First-principles data

## m-hafnium dioxide, complex of the N interstitial and the H interstitial, N↑ − N↓ equivalent to 1 μB at q = +1 and 0 μB at q = 0, higher-lying local minimum at q = +1
DFT-r2SCAN results
remark: one charge is never the lowest (negative U); from an extrapolated curve; such values missed their lab check
relaxation energy in charge state +1, from the equilibrium geometry of charge state 0: 1.07 eV
S (q = +1, from the q = 0 geometry): 38